Task: estimate the r²SCAN+rVV10 result for In on free-standing graphene with an N_4 divacancy (N substituting rim carbons) (remark: not checked against measurements; leaving the opening costs more).
Answer: barrier to pass through the sheet from where it lands 1.24 eV

Task: estimate the B2GP-PLYP-D3(BJ)//ωB97X-D3(BJ) result for gaseous NH3 (name: ammonia).
Answer: vertical ionization energy 10.81 eV and adiabatic ionization energy 10.05 eV

Task: estimate the harmonic transition-state theory on r²SCAN+rVV10//rev-vdW-DF2 result for Mo(OH)(a) → MoO(a) + H(a) on the Si-terminated (112) face of the tetragonal polymorph of MoSi2 (remark: the same calculation in rev-vdW-DF2 missed its lab check on barriers).
Answer: log10 of the forward rate constant in s⁻¹ (200 °C) -1.8, log10 of the forward rate constant in s⁻¹ (300 °C) 0.7, log10 of the forward rate constant in s⁻¹ (400 °C) 2.4 and log10 of the backward rate constant in s⁻¹ (300 °C, per site at unit coverages) -2.3

Task: estimate the transition-state theory on PBE0-D3(BJ) result for the gas-phase reaction SiMe(OMe)3 + H2O → SiMe(OH)(OMe)2 + MeOH (remark: not checked against measurements; the barrier from the reactants' complex may be much higher).
Answer: log10 of the rate per molecule in s⁻¹ under 100 Pa of the co-reactant (200 °C) -9.0, log10 of the rate per molecule in s⁻¹ under 100 Pa of the co-reactant (300 °C) -7.1 and log10 of the rate per molecule in s⁻¹ under 100 Pa of the co-reactant (400 °C) -5.8

Task: estimate the DD-PBE0 on r²SCAN geometries result for an excess Cu atom in non-crystalline ZrO2 (EF = (E_VBM + E_CBM)/2) (remark: not checked against measurements; a learned potential made the glass).
Answer: most stable charge state 1 e

Q: What does LDA give for Zn-doped polar orthorhombic Hf0.5Zr0.5O2 (Pca2₁) with Zn on 6.25% of cation sites and charge-compensating vacancies on 3.12% of O sites (0 GPa, Hf15Zr15Zn2O62 quasirandom supercell, single configuration, single domain, 1-axis on the long axis, 3-axis on the polarization vector as defined from cubic fluorite) (remark: not checked against measurements)?
A: The piezoelectric constant d33 is -1.8 pm/V, the piezoelectric constant d31 is 0.7 pm/V, the piezoelectric constant d32 is -2.6 pm/V, the piezoelectric constant d15 is 1.7 pm/V, the piezoelectric constant d24 is 12.2 pm/V and the piezoelectric constant d33,f of a clamped film (along c) is -2.53 pm/V.

Q: What does r2SCAN give for a free-standing 1.8 nm thick (110) film of TiN (Fm-3m) (12 atomic layers) (remark: not checked against measurements; magnetic here, unlike the bulk, perhaps spuriously)?
A: The excess energy over the bulk crystal (0 K) is 0.195 eV/atom and the excess energy per nominal surface area (0 K) is 2.95 J/m².

Q: What does PBE0-D3(BJ)//ωB97X-D3(BJ) give for the gas-phase dissociative ionization e⁻ + ReO2Me → Re(O)Me + O⁺ + 2 e⁻ (remark: not checked against measurements)?
A: The thermochemical threshold energy at 0 K is 20.55 eV.

Q: What does r²SCAN+rVV10 give for Ca-doped polar orthorhombic Hf0.5Zr0.5O2 (Pca2₁) with Ca on 3.12% of cation sites and charge-compensating vacancies on 1.56% of O sites (uniform switching through the tetragonal structure, (111) film, ε_biax = +1%, one quasirandom Zr16Hf15CaO63 cell)?
A: The volume per cation site (at the transition state) is 33.83 Å³ and the calculated band gap (at the transition state) is 4.4 eV.

Q: What does scalar-relativistic CCSD(T) give for the V–Tc pair (neutral atoms, isolated) (lowest electronic state obtained, classical binary collision, repulsive part of the potential only, energy in the centre-of-mass frame) (remark: not checked against measurements; less sure, as one determinant describes the pair poorly)?
A: The momentum-transfer cross section (at 100 eV) is 3.50 Å², the momentum-transfer cross section (at 300 eV) is 2.32 Å², the momentum-transfer cross section (at 1000 eV) is 1.34 Å² and the momentum-transfer cross section (at 3000 eV) is 0.689 Å².

Task: estimate the LDA on r²SCAN+rVV10 geometries result for a freestanding HfO2 membrane with (001) faces and 6 cation layers, derived from the polar oIII polymorph (Pca2_1) (polar axis c, with 2 × (O added as a peroxide) on each face per 26 Å² cell, faces named by its polarization as cut) (remark: not checked against measurements; the film left that phase as it relaxed, and what it became depends on the search).
Answer: excess energy per surface area (mean of both faces, relative to the crystal and free O2 at 0 K) 1.716 J/m², energy relative to the bulk monoclinic (P21/c) phase and free O2 at 0 K 516.1 meV per cation and vacuum level at the polarization's positive face minus that at its negative face 0.00 eV

Task: estimate the ωB97M-V/C-PCM//B3LYP-D4 result for Ga–N bond cleavage in Ga(OH)2(H2O)-NHGa(OH)2(H2O) (GaN cluster model) by acetic acid in aqueous solution (3 additional explicit H₂O, etchant at 1 mol L⁻¹, path starting with binding of the new group at the metal center) (remark: this method missed its lab check; the change with temperature is unreliable; the metal has fewer neighbors than in many solids, so may react far more easily than its film; the metal may hold too few waters; ωB97M-V's barriers on metals are below measured ones; forms with a further bridge, which can be much lower, were left out).
Answer: log10 of the Eyring rate per bond in s⁻¹ (80 °C, 1 mol/L of etchant) 7.2

Task: estimate the r²SCAN+rVV10 result for interstitial Se inside the layer in free-standing monolayer 2H-MoSe2 (remark: the same atoms are lower as another defect; not checked against measurements).
Answer: binding energy of the free neutral atom to the sheet (positive if bound) -2.77 eV

Task: estimate the scalar-relativistic ωB97M-V result for the N–Mg pair (neutral atoms, isolated) (lowest electronic state obtained, classical binary collision, repulsive part of the potential only, energy in the centre-of-mass frame) (remark: not checked against measurements).
Answer: momentum-transfer cross section (at 100 eV) 1.75 Å², momentum-transfer cross section (at 300 eV) 0.879 Å², momentum-transfer cross section (at 1000 eV) 0.373 Å² and momentum-transfer cross section (at 3000 eV) 0.135 Å²

Task: estimate the ωB97M-V/C-PCM//B3LYP-D4 result for the reaction of the OH⁻ anion with Si(OSiH3)2F–OSiH3 (model compound for SiO2) that cleaves the Si–O linkage in water (extra explicit waters: 3, etchant: 1 M, mechanism: associative) (remark: this method missed its lab check).
Answer: Gibbs energy of the reactant complex relative to the separated reactants (25 °C) 33.8 kJ/mol, Gibbs energy of the intermediate relative to the separated reactants (adduct, 25 °C) -30.4 kJ/mol, Gibbs energy of the second transition state relative to the separated reactants (Si-O breaks, 25 °C) 16.3 kJ/mol and Gibbs energy of the product complex relative to the separated reactants (25 °C) -19.9 kJ/mol

Task: estimate the r2SCAN result for polar orthorhombic (Pca21) HfO2 with Ba on 6.25% of the cation sites and compensating vacancies on 3.12% of the O sites ((001) film at 0% biaxial strain, one quasi-random Hf30Ba2O62 cell, single domain, axis 1 the long one and 3 along the polarization as counted from fluorite) (remark: not checked against measurements).
Answer: elastic constant C44 90 GPa, elastic constant C55 76 GPa and elastic constant C66 105 GPa